{"formula": "tantalum palladium telluride Ta2Pd9Te", "sg": "P4/mmm, No. 123", "case": "vanadium dopant on a Ta site, 1 out of 4", "xc": "r²SCAN+D3(BJ)", "substitution energy [eV]": 0.48}
{"formula": "ZrS2I2", "sg": "P-1", "case": "sheet, 1 layer", "xc": "LDA", "calculated smallest direct gap [eV]": 1.413}
{"formula": "Cs2GeSe4", "sg": "C2/m, No. 12", "case": "Rb dopant on a Cs site (Rb_Cs) (site 2 of 2), 1 out of 12", "xc": "PBEsol", "substitution energy [eV]": 0.18}
{"formula": "lanthanum zirconium tantalum nitride LaZrTaN3", "sg": "P2_1/m, No. 11", "case": "neutral La on the Zr site (La_Zr), cell size N_atoms = 24", "xc": "r2SCAN", "density of states within about 0.4 eV of the Fermi level [states/eV per atom]": 0.305}
{"formula": "Mg2NbIn intermetallic", "sg": "P4/mmm, No. 123", "case": "neutral Mg on the In site (Mg_In), 32-site supercell, all Δμ = 0 relative to the elemental phases", "xc": "HSE06", "remark": "doubtful: it includes the strain energy of another functional's geometry", "formation energy [eV]": 0.89}
{"formula": "iridium pernitride", "sg": "P2_1/c, No. 14", "case": "(010)-oriented surface, d_slab = 9.8 Å", "xc": "r2SCAN", "work function [eV]": 4.82}
{"formula": "Pt2Pd4GeSi2", "sg": "P1", "case": "neutral Si vacancy (site 2 of 2), 27-atom cell, from the pure elements", "xc": "PBEsol", "formation energy [eV]": 3.01}
{"formula": "ScHf2Pt9 intermetallic", "sg": "P4/mmm, No. 123", "xc": "r2SCAN", "density of states within about 0.4 eV of the Fermi level [states/eV per atom]": 0.343}
{"formula": "CaZrO3", "sg": "R-3", "case": "(10-11) surface, 9.2 Å film", "xc": "PBEsol", "surface energy [J/m²]": 1.28}
{"formula": "BaMg2Ga6 intermetallic", "sg": "Immm, No. 71", "case": "La dopant on a Ba site (La_Ba), 1 out of 4", "xc": "SOGGA", "remark": "doubtful: it includes the strain energy of another functional's geometry", "substitution energy [eV]": -0.28}
{"formula": "yttrium copper telluride Y2CuTe", "sg": "P2_1/m, No. 11", "xc": "r2SCAN", "lattice constant a [Å]": 4.096, "lattice constant b [Å]": 4.379, "lattice constant c [Å]": 11.58}
{"formula": "zirconium vanadium selenide ZrVSe4", "sg": "P2/m, No. 10", "case": "sheet, number of layers: 2", "xc": "rVV10+SOC", "density of states within about 0.2 eV of the Fermi level [states/eV per atom]": 0.519, "largest spin moment on one atom [μB]": 1.242, "largest orbital moment on one atom, in size [μB]": 0.029}
{"formula": "scandium indium aluminum nitride Sc3InAl2N6", "sg": "P2/m, No. 10", "case": "neutral Al on the Sc site (Al_Sc) (site 1 of 2), 24-site supercell, all Δμ = 0 relative to the elemental phases", "xc": "PET-OMat-S (machine-learned potential)", "formation energy [eV]": 1.49}
{"formula": "Ba5Sr2 intermetallic", "sg": "R-3m, No. 166", "case": "(11-20)-oriented surface, d_slab = 10.2 Å", "xc": "r2SCAN", "work function [eV]": 2.43}
{"formula": "magnesium sesquicarbide", "sg": "C2/m, No. 12", "case": "Cd dopant on a Mg site (Cd_Mg), 1 out of 24", "xc": "r2SCAN", "substitution energy [eV]": 2.20}
{"formula": "SrMg2Rh2 intermetallic", "sg": "P4/mbm, No. 127", "case": "(100)-oriented surface, d_slab = 11.6 Å", "xc": "WC", "remark": "doubtful: it includes the strain energy of another functional's geometry", "surface energy [J/m²]": 1.43}